DFT results

Task: estimate the r2SCAN+U result for rhombohedral Cs2KNpF6 in #166.
Answer: average Cs Bader charge 0.92 e, average K Bader charge 0.89 e, average Np Bader charge 2.29 e and average F Bader charge -0.84 e

Q: What does DFT (r2SCAN) give for rhombohedral Mg3Pd4Bi in #166?
A: The average Mg Bader charge is 1.59 e, the average Pd Bader charge is -1.21 e and the average Bi Bader charge is 0.07 e.

Q: What does DFT (r2SCAN) give for orthorhombic VFePt in #63?
A: The average V Bader charge is 1.06 e, the average Fe Bader charge is 0.22 e and the average Pt Bader charge is -1.29 e.

Task: estimate the DFT (r2SCAN) result for tetragonal Sc2ZrPd3 in #123.
Answer: average Sc Bader charge 1.59 e, average Zr Bader charge 1.45 e and average Pd Bader charge -1.55 e

Task: estimate the r2SCAN+rVV10 result for cubic Sr6Si2NF in #225.
Answer: average Sr Bader charge 1.31 e, average Si Bader charge -2.49 e, average N Bader charge -1.99 e and average F Bader charge -0.92 e

Task: estimate the r2SCAN+U+rVV10 result for triclinic Cu2AuF8 in #2.
Answer: average Cu Bader charge 1.61 e, average Au Bader charge 1.63 e and average F Bader charge -0.61 e

Q: What does DFT (r2SCAN) give for AcCdSi in Imma?
A: The average Ac Bader charge is 1.50 e, the average Cd Bader charge is -0.55 e and the average Si Bader charge is -0.95 e.

Q: What does DFT (r2SCAN) give for tetragonal Rh4ZnSi2 in #123?
A: The average Rh Bader charge is -0.58 e, the average Zn Bader charge is 0.58 e and the average Si Bader charge is 0.88 e.

Task: estimate the DFT (r2SCAN) result for cubic ScMgNiCu in #216.
Answer: average Sc Bader charge 1.50 e, average Mg Bader charge 1.54 e, average Ni Bader charge -1.62 e and average Cu Bader charge -1.42 e

Task: estimate the r2SCAN+rVV10 result for monoclinic C10H14O4Pd in #14.
Answer: average Pd Bader charge 0.97 e, average H Bader charge 0.05 e, average C Bader charge 0.28 e and average O Bader charge -1.14 e

Q: What does r2SCAN+rVV10 give for monoclinic Ra4SnI4 in #12?
A: The average Ra Bader charge is 1.38 e, the average Sn Bader charge is -2.19 e and the average I Bader charge is -0.83 e.

Q: What does DFT (r2SCAN) give for tetragonal Mo2MnGaN in #123?
A: The average Mo Bader charge is 0.60 e, the average Mn Bader charge is 0.71 e, the average Ga Bader charge is -0.27 e and the average N Bader charge is -1.63 e.